Calculated properties

Crystal & System & Functional & Strain energy [meV/atom] & ⟨σ∥⟩ (tension positive) [GPa] \\
\hline
tetragonal AgInSe2 & biaxially strained by +1.5% in the (110) plane & AM05 & 2.900 & 1.143 \\